Calculated properties

- otherwise H-terminated Si(001)-(2×1), reaction Si2H6(g) → SiH3* + SiH3* (dissociative adsorption) at neighbouring atoms of two dimers in one row (bare Si and bare Si), lateral cell area of 2.36 nm²: transition-state theory on r2SCAN+rVV10 (remark: this method missed its lab check on barriers) log10 of the rate constant of crossing the barrier in s⁻¹ (from the adsorbed state, 800 °C) 10.3, log10 of the rate constant of crossing the barrier in s⁻¹ (from the adsorbed state, 1000 °C) 10.5